Simulation summary

[r2SCAN on HSE06 geometries] ordered Hf₀.₅Zr₀.₅O₂ (space group Pc), tantalum-on-hafnium substitution (Ta(Hf)), polar orthorhombic phase, Hf and Zr in alternate (001) planes, charge -2, spin 1/2, about C1 symmetry, nucleus: O with 1 Ta at 2.14 Å, 2 Zr at 2.19 to 2.23 Å and 1 Hf at 2.24 Å, 2.14 Å from the atom with the most spin (remark: this charge is never the stable one; in a test radical the isotropic part was over 25% off the all-electron value): a_iso(¹⁷O) = -1.88 MHz, A_dip(¹⁷O) (A∥ = A_iso + 2A_dip) = -2.78 MHz
[r2SCAN on HSE06 geometries] A-La₂O₃, nitrogen–vacancy complex (N(O)–V(La)), charge -3, spin 1/2, on the O site with 6 La at a mean 2.73 Å, about C1 symmetry, nucleus: O with 4 La at 2.36 to 2.40 Å, 3.0 Å from the atom with the most spin (remark: in a test radical the isotropic part was over 25% off the all-electron value): a_iso(¹⁷O) = -0.27 MHz, A_dip(¹⁷O) (A∥ = A_iso + 2A_dip) = -0.95 MHz